DFT results

In$_{2}$PdZn [Pmm2, orthorhombic] was studied in DFT (PBEsol), where its volume equals 18 Å³/atom.

BInN$_{4}$Sc$_{2}$ [Cmmm, orthorhombic] was studied in PET-OMat-S (machine-learned potential), where its volume equals 11 Å³/atom.

Within DFT (PBEsol), polydymite (Ni$_{3}$S$_{4}$) is found to have a density of 5.016 g/cm³, a mean distance to the nearest neighbour of 2.180 Å, a lattice constant a of 9.306 Å and a mean distance from the S site to its 4 nearest neighbours of 2.226 Å. As measured, it has a density of 4.81 g/cm³ and a = 9.5 Å (spinel).

B1 SSc ((111)-plane biaxial strain: +3%) was studied in DFT (PBE) (remark: without LO-TO splitting), where its highest zone-center phonon frequency equals 286 cm-1.